Simulation summary

1. As4 Be1 Ge2 Zn1 in I-4, no. 82: r2SCAN-L electron effective mass 0.22 m_e
2. Cd1 Cl2 H2 O2 Sr1 in P3m1, no. 156: TPSS formation energy -1.6 eV/atom
3. LuSi2NbO8 in I-4, on the lattice of ScSi2NbO8: r2SCAN+rVV10 theoretical band gap 3.2 eV
4. dolomite-type SrMgC2O6: SevenNet-l3i5 (machine-learned potential) elastic constant C44 28.72 GPa, Poisson's ratio (Hill average) 0.311, longitudinal speed of sound in a polycrystal 6.245 km/s, transverse speed of sound in a polycrystal 3.268 km/s, elastic Debye temperature 476.9 K
5. RbAg2H3 in Immm: DFT (LDA) (remark: doubtful: it includes the strain energy of another functional's geometry) formation energy 0.0 eV/atom
6. WFe3Si2 in P4/mmm, -0.75% uniaxial strain along [100]: SevenNet-0 (machine-learned potential) volume 12 Å³/atom
7. Ti2MoZn3 in P4/mmm: DFT-PBEsol (remark: doubtful) resistivity from phonons at 300 K (in the basal plane) 21.83 μΩ cm
8. Ba1 Ni1 Pt1 in Imma, no. 74: DFT-r2SCAN volume 20 Å³/atom
9. Al4 Ru5 Ta1 in P4/mmm, no. 123: PET-MAD-S 1.6 (machine-learned potential) bulk modulus 204 GPa
10. As1 Mg1 Zr3 in Pm-3m, no. 221: DFT (LDA) volume 24 Å³/atom
11. GaAl2BAs4 in R3m: SCAN+rVV10 formation energy -0.2 eV/atom
12. Au1 Cs4 P2 Rb1 in R-3m, no. 166: PET-MAD-S 1.6+D3(BJ) (machine-learned potential) bulk modulus 17 GPa
13. BaPbWO6 in P312: DFT-HSE06 elastic constant C33 80.86 GPa, elastic constant C44 25.17 GPa, Poisson's ratio (Hill average) 0.340, longitudinal speed of sound in a polycrystal 4.131 km/s, transverse speed of sound in a polycrystal 2.032 km/s, elastic Debye temperature 267.2 K
14. MoRu2 in Cmcm: DFT-HSE06 volume 14 Å³/atom
15. Sr2MgSe3 in Immm: DFT-HSE06 formation energy -1.9 eV/atom
16. Pb3 S6 Sn2 Zn1 in C2/m, no. 12, with the lattice vectors of Pb3CdSn2S6: DFT-HSE06 theoretical smallest direct gap 1.060 eV
17. As1 Ni1 Zr1 in P63/mmc, no. 194: HSE12s lowest optical phonon at the zone centre (negative if imaginary) 99.17 cm⁻¹
18. Br2 Cl4 Cs2 Zr1 in C2/m, no. 12: DFT-PBEsol formation energy -2.0 eV/atom
19. Ag3 As1 Se4 in P-43m, no. 215, (111) in-plane biaxial strain of -1.6%: PET-OMAD-S (machine-learned potential) energy relative to the unstrained cell 2.792 meV/atom, mean in-plane stress, positive in tension -1.068 GPa
20. Pd1 Pt6 Ti1 in P4/mmm, no. 123, (001) in-plane biaxial strain of +1%: DFT-PBEsol (remark: without LO-TO splitting) highest zone-center phonon 198 cm-1
21. Mg3 S3 Te1 Zn1 in R3m, no. 160: DFT-r2SCAN (remark: doubtful) hole mass (harmonic mean over directions) 0.579 m_e
22. Ba1 Mg2 S3 in Immm, no. 71: DFT-r2SCAN electron effective mass 0.44 m_e
23. Ag1 Mg1 Y2 in Fm-3m, no. 225: DFT-HSE06 density of states within about 0.2 eV of the Fermi level 0.661 states/eV per atom, mean Fermi velocity 5.146 10⁵ m/s
24. Au1 Ba1 Cu1 Zn1 in R3m, no. 160: DFT-PBEsol formation energy -0.3 eV/atom